Simulation summary

Within DFT-PBEsol, Sn4PdNiOs2Ta4 [I-4, No. 82] (remark: without LO-TO splitting) is found to have a top zone-centre optical mode of 241 cm⁻¹.
Within PET-MAD-S 1.6 (machine-learned potential), Ge5S2SeTe2 [I4mm, No. 107] (remark: without LO-TO splitting) is found to have a top zone-centre optical mode of 271 cm⁻¹.
Within SG4, Cd3SbI3 [Pm, No. 6] (remark: without LO-TO splitting) is found to have a top zone-centre optical mode of 199 cm⁻¹.
Mn4Co3Ni [P4/mmm] was studied in DFT-PBEsol (remark: without LO-TO splitting), where its top zone-centre optical mode equals 316 cm⁻¹.
Within vdW-DF-cx, calcium tin sulfide (CaSnS2) [P4/mmm, No. 123] (remark: without LO-TO splitting) is found to have a top zone-centre optical mode of 224 cm⁻¹.
Within PET-MAD-S 1.6+D3(BJ) (machine-learned potential), Al2TeSe [P6_3mc, No. 186] (remark: without LO-TO splitting) is found to have a top zone-centre optical mode of 440 cm⁻¹.
MnCo4Al2Cd [Pmmm] was studied in DFT-HSE06 (remark: doubtful: the cell isn't fully relaxed; without LO-TO splitting), where its top zone-centre optical mode equals 295 cm⁻¹.
uranium copper phosphide (UCuP2) [P4/nmm, No. 129] was studied in DFT-PBEsol (remark: without LO-TO splitting), where its top zone-centre optical mode equals 350 cm⁻¹.